Q: What does DFT (r2SCAN) give for the (010) surface of GaAlSb2 in Cm (5.6 Å film) (remark: doubtful)?
A: The DOS near E_F (about ±0.2 eV) is 0.331 states/eV per atom.

Task: estimate the WC result for the (100) orthorhombic ordered PtGe₀.₅Si₀.₅ surface in #31 (d_slab = 7.2 Å).
Answer: DOS near E_F (about ±0.2 eV) 0.399 states/eV per atom

Q: What does DFT-PBEsol give for the (112̄0) trigonal Al₂Ge₂Y surface in #164 (d_slab = 4.2 Å)?
A: The DOS near E_F (about ±0.2 eV) is 0.466 states/eV per atom.

Q: What does DFT-PBEsol give for the (100) surface of Li2AgF6 in P42/mnm (7.1 Å film)?
A: The DOS near E_F (about ±0.2 eV) is 0.361 states/eV per atom.

Q: What does DFT-PBE give for cubic rhenium monosilicide in #198?
A: The DOS near E_F (about ±0.2 eV) is 0.642 states/eV per atom.

Q: What does RPBE give for the (110) orthorhombic platinum digermanide surface in #58 (d_slab = 12.7 Å)?
A: The DOS near E_F (about ±0.2 eV) is 0.343 states/eV per atom.

Q: What does rSCAN give for the (001) fcc nickel surface (d_slab = 10.4 Å)?
A: The DOS near E_F (about ±0.2 eV) is 1.228 states/eV per atom, the spin polarization ratio near the Fermi energy is -77.80 % and the largest on-site spin moment is 0.880 μB.

Q: What does DFT (r2SCAN) give for the (110) L10-ordered GaMn surface (d_slab = 15.3 Å)?
A: The DOS near E_F (about ±0.2 eV) is 0.521 states/eV per atom, the spin polarization ratio near the Fermi energy is -26.72 % and the largest on-site spin moment is 3.721 μB.

Task: estimate the DFT-PBEsol result for SrCu2Ga in R-3m.
Answer: DOS near E_F (about ±0.2 eV) 0.482 states/eV per atom and mean carrier speed at the Fermi energy 6.256 10⁵ m/s

Task: estimate the DFT (r2SCAN) result for the (100) orthorhombic N₂VW surface in #44 (d_slab = 8.5 Å).
Answer: DOS near E_F (about ±0.2 eV) 0.382 states/eV per atom

Q: What does DFT-PBEsol give for the (112̄0) WC-type tantalum monocarbide surface in #187 (d_slab = 6.0 Å)?
A: The DOS near E_F (about ±0.2 eV) is 0.493 states/eV per atom.

Q: What does DFT-PBEsol give for the (112̄0) rhombohedral CGePb₂ surface in #160 (d_slab = 8.1 Å) (remark: doubtful: the cells may differ in a second way, such as a distortion that only some of them made, so their differences needn't come from the stated change)?
A: The DOS near E_F (about ±0.2 eV) is 0.329 states/eV per atom.

Task: estimate the DFT-PBE result for the (112̄0) hexagonal lutetium disilicide surface in #191 (d_slab = 10.2 Å).
Answer: DOS near E_F (about ±0.2 eV) 0.340 states/eV per atom

Task: estimate the DFT (r2SCAN) result for AlCTi₂ MAX phase in #194.
Answer: DOS near E_F (about ±0.2 eV) 0.321 states/eV per atom

Q: What does DFT (LDA) give for a (0001) film of LiHg3 (about 7 Å thick, with Au for the outermost Hg)?
A: The DOS near E_F (about ±0.2 eV) is 0.354 states/eV per atom.

Q: What does DFT-PBEsol give for the (0001) D019 InTi₃ surface (d_slab = 9.5 Å)?
A: The DOS near E_F (about ±0.2 eV) is 1.676 states/eV per atom.

Task: estimate the DFT-PBEsol result for a (112̄0)-oriented film of AuPd (film thickness ~7 Å, {110}-oriented with respect to the parent cubic axes, Pt in place of the outermost Pd).
Answer: DOS near E_F (about ±0.2 eV) 0.961 states/eV per atom

Q: What does DFT-PBE give for monoclinic Ga₂Ni₃Sn₂ in #12?
A: The DOS near E_F (about ±0.2 eV) is 0.336 states/eV per atom.

Task: estimate the DFT (r2SCAN) result for the (111) L12 Ni₃Pt surface (d_slab = 6.3 Å) (remark: doubtful).
Answer: DOS near E_F (about ±0.2 eV) 0.924 states/eV per atom

Task: estimate the DFT (LDA) result for the (0001) rhombohedral iron sesquioxide surface in #167 (d_slab = 6.6 Å).
Answer: DOS near E_F (about ±0.2 eV) 0.862 states/eV per atom, spin polarization ratio near the Fermi energy -87.45 % and largest on-site spin moment 2.967 μB

Q: What does DFT-PBEsol give for the (112̄0) rhombohedral AlCSiTa surface in #160 (d_slab = 9.1 Å)?
A: The DOS near E_F (about ±0.2 eV) is 0.331 states/eV per atom.

Q: What does DFT-PBEsol give for a (100)-oriented film of AsBeLi (slab thickness of about 9 Å, indexed in the ordered cell, Li atoms nearest the surface replaced with In)?
A: The DOS near E_F (about ±0.2 eV) is 0.174 states/eV per atom.

Q: What does PW91 give for a (100)-oriented film of Fe₂Ni₃ (film thickness ~7 Å, {211}-oriented with respect to the parent cubic axes, Pt in place of the outermost Fe)?
A: The DOS near E_F (about ±0.2 eV) is 1.127 states/eV per atom, the spin polarization ratio near the Fermi energy is -50.96 % and the largest on-site spin moment is 2.662 μB.

Task: estimate the DFT-PBE result for the (112̄0) rhombohedral silver tin diselenide surface in #166 (d_slab = 6.1 Å).
Answer: DOS near E_F (about ±0.2 eV) 0.249 states/eV per atom

Q: What does DFT-PBEsol give for the (010) orthorhombic CSi₃Sn₂ surface in #44 (d_slab = 17.7 Å)?
A: The DOS near E_F (about ±0.2 eV) is 0.233 states/eV per atom.

Q: What does DFT (r2SCAN) give for the (110) surface of SnSi2 in I41/amd (8.7 Å film)?
A: The DOS near E_F (about ±0.2 eV) is 0.485 states/eV per atom.

Q: What does DFT-PBE give for the (10-10) surface of NiAl in R-3m (5.5 Å film)?
A: The DOS near E_F (about ±0.2 eV) is 0.756 states/eV per atom.

Q: What does r2SCAN+SOC give for the (001) tetragonal tungsten silicide surface (d_slab = 3.9 Å)?
A: The DOS near E_F (about ±0.2 eV) is 0.902 states/eV per atom.

Task: estimate the DFT-PBEsol result for the (100) D022 Ni₃V surface (d_slab = 3.5 Å).
Answer: DOS near E_F (about ±0.2 eV) 1.546 states/eV per atom

Task: estimate the DFT-PBEsol result for a (100) film of Al2Cu (about 13 Å thick) (remark: doubtful).
Answer: DOS near E_F (about ±0.2 eV) 0.362 states/eV per atom

Q: What does DFT-PBE give for monoclinic Fe₂Ni in #12?
A: The DOS near E_F (about ±0.2 eV) is 0.805 states/eV per atom, the spin polarization ratio near the Fermi energy is -36.42 % and the largest on-site spin moment is 2.644 μB.

Task: estimate the DFT-PBEsol result for the (100) tetragonal AgAlCo surface in #107 (d_slab = 7.3 Å).
Answer: DOS near E_F (about ±0.2 eV) 1.045 states/eV per atom